Computed values

crystal	case	functional	remark	smallest-magnitude principal value of the ⁵³Cr hyperfine tensor [MHz]	intermediate-magnitude principal value of the ⁵³Cr hyperfine tensor [MHz]	⁵³Cr principal hyperfine coupling constant (largest in magnitude) [MHz]	core-electron part of the ⁵³Cr isotropic HFCC [MHz]
rutile TiO2	Cr substitutional on Ti, charge -1, spin 3/2, about D2h symmetry, nucleus: Cr with 6 O at 1.98 to 2.00 Å, part of the defect and with the most spin	HSE06	transition-metal guests' couplings missed their lab check; the orbital term is left out, and may be large	28.8	30.5	32.4	54.7